formula  space group  system  functional  remark  result
c-AsB  -  Be–As defect pair (Be(B)–As(B)), in its lowest form at each charge  r2SCAN  not checked against measurements  relaxation volume (charge -1, Fermi level at the valence band top) 23.3 Å³; relaxation volume (charge -1, Fermi level at the conduction band bottom) 24.5 Å³; slope of the formation energy with tensile biaxial strain in the (001) plane (charge -1, Fermi level at the valence band top, minimum over orientations) -323 meV/%; slope of the formation energy with tensile biaxial strain in the (001) plane (charge -1, Fermi level at the valence band top, maximum over orientations) -300 meV/%; slope of the formation energy with tensile strain under uniaxial stress along [110] (charge -1, Fermi level at the valence band top, minimum over orientations) -181 meV/%; slope of the formation energy with tensile strain under uniaxial stress along [110] (charge -1, Fermi level at the valence band top, maximum over orientations) -118 meV/%
Si  -  Se–In defect pair (Se(Si)–In(Si)), in its lowest form at each charge  DD-r²SCAN  -  relaxation volume (charge +1, Fermi level at the valence band top) 16.0 Å³; relaxation volume (charge +1, Fermi level at the conduction band bottom) 13.2 Å³; slope of the formation energy with tensile biaxial strain in the (001) plane (charge +1, Fermi level at the valence band top) -125 meV/%; slope of the formation energy with tensile strain under uniaxial stress along [110] (charge +1, Fermi level at the valence band top, minimum over orientations) -63 meV/%; slope of the formation energy with tensile strain under uniaxial stress along [110] (charge +1, Fermi level at the valence band top, maximum over orientations) -53 meV/%
zircon-type O4SiZr  -  vacancy–N defect pair (V(O)–N(O)), in the lowest form on its migration path  HSE06  a rival form or path lies close; not checked against measurements  relaxation volume (charge -1, Fermi level at the valence band top) -0.3 Å³; relaxation volume (charge -1, Fermi level at the conduction band bottom) -4.7 Å³
monoclinic O2Zr  P2_1/c  Y–Cl defect pair (Y(Zr)–Cl(O)), in its lowest form at each charge  DD-r²SCAN  not checked against measurements  relaxation volume (charge -1, Fermi level at the valence band top) 11.1 Å³; relaxation volume (charge -1, Fermi level at the conduction band bottom) 10.8 Å³
rock-salt ZrN  Fm-3m  Rh on Zr's site  r2SCAN  not checked against measurements  relaxation volume 2.5 Å³; slope of the formation energy with tensile biaxial strain in the (001) plane -66 meV/%; slope of the formation energy with tensile strain under uniaxial stress along [100] -27 meV/%
AlN  -  C–Be defect pair (C(N)–Be(Al)), in its lowest form at each charge  DD-r²SCAN  not checked against measurements  relaxation volume (charge -1, Fermi level at the valence band top) 0.8 Å³; relaxation volume (charge -1, Fermi level at the conduction band bottom) -6.2 Å³; slope of the formation energy with tensile biaxial strain in the (001) plane (charge -1, Fermi level at the valence band top) -139 meV/%; slope of the formation energy with tensile strain under uniaxial stress along [100] (charge -1, Fermi level at the valence band top) -49 meV/%
wurtzite BeO  P6_3mc  K interstitial, in the lowest form on its migration path  r2SCAN  not checked against measurements  relaxation volume (charge +1, Fermi level at the valence band top) 25.9 Å³; relaxation volume (charge +1, Fermi level at the conduction band bottom) 33.8 Å³
α-quartz SiO2  P3221  Al on Si's site next to interstitial Na, in its lowest form at each charge  HSE06  not checked against measurements  relaxation volume (charge 0) 25.9 Å³; slope of the formation energy with tensile biaxial strain in the (001) plane (charge 0) -122 meV/%; slope of the formation energy with tensile strain under uniaxial stress along [100] (charge 0, minimum over orientations) -81 meV/%; slope of the formation energy with tensile strain under uniaxial stress along [100] (charge 0, maximum over orientations) -46 meV/%
InP  -  Cr substituting for In, in its lowest form at each charge  r2SCAN  -  relaxation volume (charge +1, Fermi level at the valence band top) -13.2 Å³; relaxation volume (charge +1, Fermi level at the conduction band bottom) 0.5 Å³; slope of the formation energy with tensile biaxial strain in the (001) plane (charge +1, Fermi level at the valence band top) 51 meV/%; slope of the formation energy with tensile strain under uniaxial stress along [110] (charge +1, Fermi level at the valence band top) 25 meV/%
wurtzite ZnO  P63mc  Ag on Zn's site next to Na on Zn's site, in its lowest form at each charge  DD-r²SCAN  not checked against measurements  relaxation volume (charge -1, Fermi level at the valence band top) 10.6 Å³; relaxation volume (charge -1, Fermi level at the conduction band bottom) 8.1 Å³; slope of the formation energy with tensile biaxial strain in the (001) plane (charge -1, Fermi level at the valence band top) -105 meV/%; slope of the formation energy with tensile strain under uniaxial stress along [100] (charge -1, Fermi level at the valence band top, minimum over orientations) -32 meV/%; slope of the formation energy with tensile strain under uniaxial stress along [100] (charge -1, Fermi level at the valence band top, maximum over orientations) -27 meV/%
Ge  -  substitutional Pd dopant, in its lowest form at each charge  HSE06  the spin is unsure  relaxation volume (charge 0) -1.9 Å³; slope of the formation energy with tensile biaxial strain in the (001) plane (charge 0, minimum over orientations) -60 meV/%; slope of the formation energy with tensile biaxial strain in the (001) plane (charge 0, maximum over orientations) 155 meV/%; slope of the formation energy with tensile strain under uniaxial stress along [110] (charge 0, minimum over orientations) -30 meV/%; slope of the formation energy with tensile strain under uniaxial stress along [110] (charge 0, maximum over orientations) 76 meV/%
CdTe  -  vacancy–Cl defect pair (V(Cd)–Cl(Te)), in its lowest form at each charge  r2SCAN  not checked against measurements  relaxation volume (charge +1, Fermi level at the valence band top) -8.1 Å³; relaxation volume (charge +1, Fermi level at the conduction band bottom) 4.6 Å³; slope of the formation energy with tensile biaxial strain in the (001) plane (charge +1, Fermi level at the valence band top, minimum over orientations) -11 meV/%; slope of the formation energy with tensile biaxial strain in the (001) plane (charge +1, Fermi level at the valence band top, maximum over orientations) 62 meV/%; slope of the formation energy with tensile strain under uniaxial stress along [110] (charge +1, Fermi level at the valence band top, minimum over orientations) -9 meV/%; slope of the formation energy with tensile strain under uniaxial stress along [110] (charge +1, Fermi level at the valence band top, maximum over orientations) 57 meV/%
beta-Ga2O3  -  Fe–Cl defect pair (Fe(Ga)–Cl(O)), in its lowest form at each charge  DD-r²SCAN  not checked against measurements  relaxation volume (charge +1, Fermi level at the valence band top) 11.3 Å³; relaxation volume (charge +1, Fermi level at the conduction band bottom) 18.5 Å³
bixbyite In2O3  -  Ga–Ga defect pair (Ga(In)–Ga(In)), in its lowest form at each charge  r2SCAN  not checked against measurements  relaxation volume (charge +1, Fermi level at the valence band top) -14.5 Å³; relaxation volume (charge +1, Fermi level at the conduction band bottom) -9.1 Å³
cubic Cu2O  Pn-3m  Ca interstitial, in the lowest form on its migration path  r2SCAN  a rival form or path lies close; not checked against measurements  relaxation volume (charge +2, Fermi level at the valence band top) 9.0 Å³; relaxation volume (charge +2, Fermi level at the conduction band bottom) 14.8 Å³
A-La2O3  -  O–Y defect pair (O(i)–Y(La)), in its lowest form at each charge  DD-r²SCAN  not checked against measurements  relaxation volume (charge -2, Fermi level at the valence band top) 16.8 Å³; relaxation volume (charge -2, Fermi level at the conduction band bottom) 15.8 Å³; slope of the formation energy with tensile biaxial strain in the (001) plane (charge -2, Fermi level at the valence band top) -101 meV/%; slope of the formation energy with tensile strain under uniaxial stress along [100] (charge -2, Fermi level at the valence band top, minimum over orientations) -26 meV/%; slope of the formation energy with tensile strain under uniaxial stress along [100] (charge -2, Fermi level at the valence band top, maximum over orientations) -6 meV/%
ZrSi2  Cmcm  C trapped at a vacancy of Zr, C next to 3 Si and 1 Zr  r2SCAN  rough, from a coarse k-mesh  relaxation volume -2.4 Å³
ZrAl  Cmcm  interstitial N next to a vacancy of Al, in a hole beside the vacant site  r2SCAN  -  relaxation volume (192-site supercell) -3.5 Å³; distance from the defect atom to the nearest Al atom 2.08 Å; distance from the N defect atom to the center of the vacant site 2.17 Å
diamond (C)  -  Be-vacancy complex (V(C)–Be(C)), in its lowest form at each charge  HSE06  -  relaxation volume (charge -2, Fermi level at the valence band top) 1.8 Å³; relaxation volume (charge -2, Fermi level at the conduction band bottom) 0.1 Å³; slope of the formation energy with tensile biaxial strain in the (001) plane (charge -2, Fermi level at the valence band top) -93 meV/%; slope of the formation energy with tensile strain under uniaxial stress along [110] (charge -2, Fermi level at the valence band top, minimum over orientations) -137 meV/%; slope of the formation energy with tensile strain under uniaxial stress along [110] (charge -2, Fermi level at the valence band top, maximum over orientations) 45 meV/%
zinc-blende GaP  F-43m  Sb on Ga's site, in its lowest form at each charge  DD-r²SCAN  not checked against measurements  relaxation volume (charge +1, Fermi level at the valence band top) 15.7 Å³; relaxation volume (charge +1, Fermi level at the conduction band bottom) 12.8 Å³; slope of the formation energy with tensile biaxial strain in the (001) plane (charge +1, Fermi level at the valence band top) -102 meV/%; slope of the formation energy with tensile strain under uniaxial stress along [110] (charge +1, Fermi level at the valence band top) -50 meV/%
4H-CSi  P6_3mc  C–B defect pair (C(i)–B(Si)), in its lowest form at each charge  DD-r²SCAN  not checked against measurements  relaxation volume (charge +1, Fermi level at the valence band top) 2.1 Å³; relaxation volume (charge +1, Fermi level at the conduction band bottom) 2.6 Å³; slope of the formation energy with tensile biaxial strain in the (001) plane (charge +1, Fermi level at the valence band top) -125 meV/%; slope of the formation energy with tensile strain under uniaxial stress along [100] (charge +1, Fermi level at the valence band top, minimum over orientations) -113 meV/%; slope of the formation energy with tensile strain under uniaxial stress along [100] (charge +1, Fermi level at the valence band top, maximum over orientations) 76 meV/%
o-HfO2  Pca2_1  H–Ta defect pair (H(i)–Ta(Hf)), in its lowest form at each charge  HSE06  not checked against measurements  relaxation volume (charge 0) -1.3 Å³; slope of the formation energy with tensile biaxial strain in the (001) plane (charge 0) 20 meV/%; slope of the formation energy with tensile strain under uniaxial stress along [100] (charge 0) 26 meV/%
zinc-blende BN  -  C–C defect pair (C(N)–C(N)), in its lowest form at each charge  DD-r²SCAN  not checked against measurements  relaxation volume (charge +1, Fermi level at the valence band top) 4.8 Å³; relaxation volume (charge +1, Fermi level at the conduction band bottom) 5.4 Å³; slope of the formation energy with tensile biaxial strain in the (001) plane (charge +1, Fermi level at the valence band top, minimum over orientations) -236 meV/%; slope of the formation energy with tensile biaxial strain in the (001) plane (charge +1, Fermi level at the valence band top, maximum over orientations) -110 meV/%; slope of the formation energy with tensile strain under uniaxial stress along [110] (charge +1, Fermi level at the valence band top, minimum over orientations) -129 meV/%; slope of the formation energy with tensile strain under uniaxial stress along [110] (charge +1, Fermi level at the valence band top, maximum over orientations) 18 meV/%
TeZn  -  F interstitial, in the lowest form on its migration path  PBEsol  not checked against measurements  relaxation volume (charge -1, Fermi level at the valence band top) 1.9 Å³; relaxation volume (charge -1, Fermi level at the conduction band bottom) -13.2 Å³